DFT results

crystal  space group  case  functional  remark  result  experimental value
ordered Si2.5Ge0.5N4  #6  neutral vacancy on the Si sublattice (site 1 of 5), supercell of 28 atoms  GGA-PBEsol  -  avg. 1NN radial relaxation around the defect (+ outward, − inward) 0.074 Å; displacement d_max of the most displaced host atom 0.163 Å  -
MgCdF4  Cmmm  O substituting for F (4-fold site), under +1.5% of biaxial strain in the (010) plane ({110} on the underlying tetragonal axes), 25% O  HSE06@PBE  -  computed occupied-unoccupied gap 3.215 eV; cell spin magnetic moment 1 μ_B; maximum site-projected spin moment 0.521 μ_B  -
MgSiO3  R3c  (11-20) surface, 4.8 Å film  r²SCAN  -  computed bandgap 4.05 eV  bulk MgSiO3 (enstatite, Pbca): band gap 8.8 eV (300 K, normal-incidence specular reflectance)
HfTi4N5  I4/m  -  PET-OMat-S (machine-learned potential)  -  softest optical mode frequency at q = 0 (negative if unstable) 157.1 cm⁻¹  -
N3Ti2Zr  #71  -  DFT-LDA  doubtful: it includes the strain energy of another functional's geometry  formation energy referenced to the Fm-3m phases of ZrN and TiN 61.65 meV per atom  -
CaCrO4  I41/amd  (110) surface, 10.4 Å film  PET-OMAD-S (machine-learned potential)  -  surface energy σ 0.46 J m⁻²  -
C3Ge2Si5  #160  B-for-C substitution (site 3 of 3), B doping level: 16.7%  GGA-PBEsol  -  near-Fermi-level density of states (DOS, window half-width ≈ 0.4 eV) 0.215 states/eV per atom  -
Al2S3  #167  Se-for-S substitution, site fraction 1/18  DFT-LDA  -  computed max. energy gap near EF 2.214 eV; computed occupied-unoccupied gap 2.214 eV  undoped Al2S3 (wurtzite): band gap 4.1 eV (298 K)